First-principles data

Calculations on ZnSc3O (space group P63/m) with WC yield a near-Fermi-level density of states (DOS, window half-width ≈ 0.2 eV) of 1.052 states/eV per atom.